Computed values

| Compound | Symmetry | Case | Theory | Remark | Result |
|---|---|---|---|---|---|
| bare RuAl(110) | - | C atom (bonded to 3 H and Al) of intact adsorbed AlMe2(OiPr), coverage 1.00 per nm² | RPBE ΔSCF on r²SCAN+rVV10 geometries | its lab check passed, but had no case like this; at best metastable, as a reacted form is lower | core-level C 1s binding energy (from the Fermi level, calibrated to one measured line) 283.52 eV |
| *SiH2Br → *SiHBr + *H on C54-TiSi2(111) (Si-terminated) | - | - | r²SCAN+rVV10//rev-vdW-DF2 | the same calculation in rev-vdW-DF2 missed its lab check | activation barrier from the adsorbed reactant 0.24 eV |
| gas-phase reaction SnMe3(iBu) → SnHMe3 + Me2C=CH2 | - | - | transition-state theory on ωB97M-V//PBE0-D3(BJ) | not checked against measurements | log10 of the high-pressure rate constant in s⁻¹ (200 °C) -20.1; log10 of the high-pressure rate constant in s⁻¹ (300 °C) -14.3; log10 of the high-pressure rate constant in s⁻¹ (400 °C) -10.2 |
| isolated neutral Zn–Ag diatomic system | - | pair energy minus the sum of the isolated-atom energies, lowest state found | scalar-relativistic Hartree-Fock | not checked against measurements | interaction energy (1.3 Å apart) 42.29 eV; interaction energy (1.4 Å apart) 27.13 eV; interaction energy (1.5 Å apart) 17.52 eV; interaction energy (1.6 Å apart) 11.36 eV; interaction energy (1.8 Å apart) 4.795 eV; interaction energy (2 Å apart) 1.985 eV |
| diamond cubic Si | Fd-3m | Ge on Si's site next to interstitial H, net spin 0 μB at charge +1 and 1 μB at charge 0 | HSE | one charge is never the lowest (negative U) | mass-weighted displacement ΔQ between the charge states (+1/0) 0.68 amu^½ Å; largest displacement of an atom between the charge states (+1/0) 0.06 Å |
| a-SiC:H with 42 at.% H (modeled as Si40C44H60) | - | one Xe atom, most stable location in one simulation box, center-to-nearest-atom distance in undisturbed glass: 2.22 Å, shortest contact: Xe···H 2.44 Å | rev-vdW-DF2 on r²SCAN+rVV10 geometries | not checked against measurements; the glass is a bond-switching model | solution energy (from the free gas, negative if bound) 0.66 eV |
| wurtzite GaN | P63mc | Re on Ga's site, net spin 1 μB at charge +3 and 2 μB at charge +2 | r²SCAN | such values missed their lab check | relaxation energy (charge +3, from the geometry of charge +2) 0.52 eV; Huang Rhys factor (charge +3, from the geometry of charge +2) 9.4; effective phonon energy (charge +3, along the +3/+2 configuration coordinate) 49 meV; relaxation energy (charge +2, from the geometry of charge +3) 0.55 eV; Huang Rhys factor (charge +2, from the geometry of charge +3) 9.8; effective phonon energy (charge +2, along the +3/+2 configuration coordinate) 50 meV |
| the reaction CH3C(CH3)OH* → CH3C(CH2)OH* + H* on Rh(111) | - | - | harmonic transition-state theory on rev-vdW-DF2 | this method missed its lab check on barriers | log10 of the forward rate constant in s⁻¹ (200 °C) 8.6; log10 of the forward rate constant in s⁻¹ (300 °C) 9.3; log10 of the forward rate constant in s⁻¹ (400 °C) 9.9; log10 of the backward rate constant in s⁻¹ (300 °C, per site at unit coverages) 6.4 |